Computed values

At the r2SCAN+rVV10 with HSE06 band edges level, F-43m GaP (110) on a F-43m AlAs (110) substrate shows a valence offset (film less substrate) of 0.03 eV. At the r2SCAN level, TiN on GaAs(110) shows an interface energy of 1.77 J/m². According to r2SCAN+rVV10, Pm-3m NbO(110) on R3m GeTe(11-20) (remark: this method failed a lab check: work of separation) has a work of separation of 1.34 J/m². At the r2SCAN+rVV10 level, Pb (111)/tetragonal zirconia-type HfO2 (101) (remark: this method failed a lab check: a work of adhesion's change between two substrates) shows a work of separation of 0.44 J/m², a work of adhesion (at most twice the metal's surface energy) of 0.44 J/m² and a contact angle of 93 degrees. At the r2SCAN+rVV10 with HSE06 band edges level, P63mc MgTe(10-10) on P42/mnm TiO2(100) shows a valence offset (film less substrate) of 2.37 eV and a conduction offset (film less substrate) of 2.10 eV. At the a dielectric-dependent hybrid + spin-orbit coupling level, the interface of β-Al0.5In0.25Ga1.25O3 with β-Al0.25Ga1.75O3 (substrate: β-Ga2O3(001)) shows an electron barrier from the first layer into the second of -0.003 eV, a calculated first layer's gap of 5.159 eV and a calculated second layer's gap of 5.231 eV. At the r2SCAN+rVV10 level, P63mc BeO (10-10) on a Pm-3m RuAl (100) substrate (remark: an idealized interface; this method failed its lab check) shows an inverse interface capacitance with frozen ions of -0.4 m²/F and an added equivalent oxide thickness with frozen ions of -0.1 Å. According to r2SCAN, YSi on AlGaAs2(001) has an interface energy of -0.86 J/m². According to r2SCAN with hybrid band edges, amorphous Nb0.9Mg0.1O2.01N0.22 on GaN (remark: a learned potential made the glass) has a hole barrier of 0.60 eV. According to r2SCAN+rVV10, Pnnm CaCl2(110) on R-3c FeBO3(0001) has a work of separation of 0.64 J/m², a shortest distance across of 2.29 Å and an interface dipole of 0.83 eV. At the r2SCAN+rVV10 with HSE06 band edges level, the P42/n Zr3Si (110)/Ia-3 Gd2O3 (110) contact (remark: this method failed a lab check: a barrier's change between two metals on one substrate; 4f levels left out) shows an electron barrier of 1.25 eV and a hole barrier of 4.14 eV. At the r2SCAN level, YIr on CdS(10-10) shows an interface energy of -1.19 J/m². According to r2SCAN, ZrB12/AlGaN2 (000-1) has an interface energy of 0.23 J/m². At the r2SCAN+rVV10 level, Ba (110)/Mo2C (110) shows a work of separation of 2.17 J/m², a work of adhesion (at most twice the metal's surface energy) of 0.80 J/m², a contact angle of 0 degrees and a spacing of 2.17 Å. According to r2SCAN+rVV10 with HSE06 band edges, Cmcm CaPtO3 (010) on a Fm-3m ZrO2 (111) substrate has a valence offset (film less substrate) of 0.77 eV and a conduction offset (film less substrate) of -1.11 eV. At the r2SCAN+rVV10 level, I4/mmm WSi2(001) on Pm-3m RbAu(110) shows a shortest distance across of 2.41 Å and an interface dipole of 1.92 eV. According to r2SCAN+rVV10, Pnnm NiSb2 (010) on a R-3m Y2C (0001) substrate has a work of separation of 2.40 J/m², a shortest distance across of 2.96 Å and a contact potential of 0.57 eV. At the r2SCAN+rVV10 with HSE06 band edges level, the Fd-3m NdPt2 (111)/P42/mnm ZnSb2O6 (101) contact (remark: this method failed a lab check: a barrier's change between two metals on one substrate; 4f levels left out) shows an electron barrier of -0.35 eV and a hole barrier of 3.16 eV. At the r2SCAN with HSE06 band edges level, TiW on top of a-ZrO2 (remark: a learned potential made the glass; doubtful) shows a hole barrier of 4.191 eV. According to r2SCAN with HSE06 band edges, Nb3Ir/c-BN (001) (remark: this method failed its lab check) has an electron barrier of 3.44 eV and a hole barrier of 2.35 eV. At the r2SCAN+rVV10 with HSE06 band edges level, the Pm-3m LaB6 (111)/C2/m As2Te3 (100) contact (remark: this method failed a lab check: a barrier's change between two metals on one substrate) shows an electron barrier of -0.05 eV and a hole barrier of 0.72 eV. According to r2SCAN+rVV10 with HSE06 band edges, Pt(001) on Ti-ended PbTiO3(100) (tetragonal perovskite structure) has an electron barrier of 1.43 eV. According to r2SCAN with HSE06 band edges, CoSn2 on GaAs(110) (remark: this method failed its lab check) has an electron barrier of 0.60 eV and a hole barrier of 0.63 eV. According to r2SCAN+rVV10, 4H SiC (0001)A on a P-3m1 HfS2 (0001) substrate has a work of separation of 1.17 J/m², a shortest distance across of 1.73 Å and an interface dipole of -0.41 eV. At the HSE06 level, Ge-doped Y3Si5(0001)/Si(111) interface (Ge on Si site) (1.3×10¹⁴ per cm²) (remark: an idealized interface; the same calculation in r2SCAN failed its lab check) shows an energy relative to the main interface site (in place of Si, in the interior of Si) of 0.14 eV, an energy relative to the main interface site (in place of Si, in the third atomic layer of Si) of 0.16 eV, an energy relative to the main interface site (in place of Si, in the first atomic layer of Si) of 0.00 eV, an energy relative to the main interface site (in place of Si, in the second atomic layer of Y3Si5) of 0.00 eV and an energy relative to the main interface site (in place of Si, in the interior of Y3Si5) of -0.01 eV. At the r2SCAN+rVV10 with HSE06 band edges level, the Fd-3m LaMg2 (111)/P-31m InSiTe3 (0001) contact (remark: this method failed a lab check: a barrier's change between two metals on one substrate) shows an electron barrier of 0.01 eV and a hole barrier of 0.86 eV. According to r2SCAN, amorphous Mg0.9Al0.1O1.05 on GaN (remark: a learned potential made the glass) has an insulator density of 2.874 g/cm³ and an insulator's optical permittivity of 2.842. At the r2SCAN+rVV10 level, Cu (111)/β-gallia-type Ga2O3 (010) (remark: this method failed a lab check: a work of adhesion's change between two substrates) shows a work of separation of 1.65 J/m², a work of adhesion (at most twice the metal's surface energy) of 1.65 J/m² and a contact angle of 96 degrees. According to r2SCAN+rVV10, Pm-3m HoTl (110) on a Fd-3m Gd2Ti2O7 (110) substrate has a shortest distance across of 2.13 Å and an interface dipole of 1.01 eV. According to r2SCAN+rVV10, Fe(110) on CaWO4(001) (scheelite structure) has a spacing of 1.63 Å. According to r2SCAN+rVV10, P-4m2 InGaP2 (100) [zincblende (110)] on an I-42d CdSnP2 (110) substrate (remark: not checked against measurements) has a valence offset (film less substrate) of -0.04 eV and a conduction offset (film less substrate) of 0.51 eV. According to r2SCAN with HSE06 band edges, VPt2 on Si(110) (remark: this method failed its lab check) has an electron barrier of 0.64 eV and a hole barrier of 0.48 eV.